## polar orthorhombic (Pca21) ZrO2 with Gd on 12.5% of the cation sites and Nb on 12.5% of the cation sites, stress-free, one quasi-random Zr24Gd4Nb4O64 cell, uniform polarization reversal with oxygen crossing the cation planes, through Pbcm
HSE06 on r²SCAN+rVV10 geometries results
remark: not checked against measurements
ferroelectric switching energy barrier: 138.2 meV per formula unit

## pristine TiN(100), RuO4 adsorbed on a full inhibitor layer of 1,2,4-triazole (bound by triazole → C2H2N3* + ½ H2; 5.6 per nm²), less one molecule per cell,, in-plane cell area 1.78 nm²
transition-state theory on optB88-vdW//r²SCAN+rVV10 results
remark: not checked against measurements; with estimated vibrations
activation energy for molecular desorption from the Arrhenius equation at 250 °C: 4.79 eV
log10 of the rate constant for non-dissociative desorption in s⁻¹ at 150 °C: -39.3
log10 of the rate constant for non-dissociative desorption in s⁻¹ at 250 °C: -28.4
log10 of the rate constant for non-dissociative desorption in s⁻¹ at 350 °C: -21.0

## Ru (P63/mmc), Y on Ru's site at the top of the slip by 1/3[1-100] on (0001)
RPBE on r²SCAN geometries results
remark: not checked against measurements; the reference site may not be converged
segregation energy at the site closest to the fault plane (negative = bound): -1.038 eV

## amorphous SiO₂ containing one OH for every six silicon atoms (simulated as Si₃₆O₇₅H₆), reaction Si-OH + NH3 → Si-NH2 + H2O of one molecule with one Si-OH bond, one site selected for low TS energy, d(Si–O) = 1.61 Å, ∠Si–O–H = 131°, attacked Si with 4 O neighbors, leaving O with 1 H and 1 Si
r²SCAN+rVV10 results
remark: barely checked against measurements; the glass is a bond-switching model; other bonds change too; probably about 0.2 eV too low, to judge by coupled cluster on molecules; the highest of 2 saddles
transition state energy ETS (referenced to the free gas and pristine glass): 0.81 eV
activation energy Ea from the lowest-energy pre-reaction state at the bond: 1.17 eV

## gas-phase dissociation SiH3(vinyl) → SiH2(vinyl) + H
CCSD(T)//ωB97X-D3(BJ) results
remark: not checked against measurements
dissociation energy at 0 K: 3.84 eV

## Ti impurity at the Sigma 11 (113) symmetric tilt boundary about [11̄0] in fcc Al, most stable site, solute coverage of 1 atom per 0.93 nm²
r²SCAN results
remark: may depend on the cell's size
shortest Ti-Al distance from the solute: 2.77 Å
net Bader charge of the Ti solute: 0.91 e
Voronoi atomic volume of segregated Ti: 15.6 Å3

## rhombohedral aluminum trifluoride, titanium interstitial
r²SCAN results
remark: the guest may have taken a host atom's site; may be far off, from a poor partition
QTAIM charge of the Ti atom with the defect in the +4 charge state: 2.57 e

## H₂O₂ on am-Al₂O₃ with a surface OH concentration of 7.2×10¹⁴ cm⁻², molecular adsorbate, areal density 0.90 nm⁻²
r²SCAN+rVV10 results
remark: one small patch, and a learned potential made the glass; the surface is metastable, as it has a lower form
closest H···O hydrogen-bonding contact from adsorbate O-H to the acceptor O: 1.63 Å
maximum change in O–H bond length upon adsorption: 0.042 Å
largest change in O-O bond length on adsorption: 0.008 Å

## interstitial H in amorphous Ga2O3, mean over samples
HSE06 + transition-state theory with r²SCAN prefactors results
remark: a learned potential made the glass; the activation energy is too high, to judge by measurements
log10 of the defect diffusivity in cm²/s, charge +1, 100 °C: -19.1
log10 of the defect diffusivity in cm²/s, charge +1, 200 °C: -15.4
log10 of the defect diffusivity in cm²/s, charge +1, 300 °C: -13.0
log10 of the defect diffusivity in cm²/s, charge +1, 400 °C: -11.3

## clean W(110) surface, tetrakis(dimethylamido)hafnium adsorbed on a full inhibitor layer of trimethoxy(propyl)silane (bound by Si(nPr)(OMe)3 → SiC5H13O2* + CH2O* + ½ H2; 2.0 per nm²), in-plane cell area 1.48 nm²
rev-vdW-DF2//r²SCAN+rVV10 results
remark: not checked against measurements; the inhibitors move aside, over an unknown barrier
molecular ΔE_ads (negative for binding): -0.74 eV

## a-InGaZnO (In:Ga:Zn = 1:3:2), Ga atom (bonded to 4 O; 3.36 Å from the defect) at an O vacancy holding two H (charge 0; as two H on metals; the missing O was bonded to 2 In, 1 Ga and 1 Zn; nearest metals In at 1.6 Å, Ga at 1.8 Å, Zn at 2.7 Å, In at 3.3 Å and Ga at 3.8 Å)
r²SCAN results
remark: such values missed their lab check; a learned potential made the glass; the structure isn't a minimum in HSE06; includes a lasting rearrangement of the glass
C_Q(⁷¹Ga): -19.3 MHz
quadrupolar asymmetry: 0.87

## N on O's site with added H near the interface of amorphous HfO2 on amorphous InGa3Zn2O8, 6.4 Å into the amorphous InGa3Zn2O8 from interface 1
HSE results
remark: one site in one model; the passivant doesn't stay bonded at the defect
total spin magnetisation in charge state 0: 0.00 μ_B